[PBE0-D3(BJ)] gas-phase reaction Hf(CH2SiMe3)(NMe2)3 → Hf(NMe2)3 + CH2SiMe3 (remark: not checked against measurements): bond dissociation enthalpy at 298 K = 336.1 kJ/mol, reaction entropy at 298 K and 1 bar = 207 J/(mol K)
[ωB97M(2)//PBE0-D3(BJ)] gas-phase reaction SiH3(nBu) → SiH3 + nBu: bond dissociation enthalpy at 298 K = 362.1 kJ/mol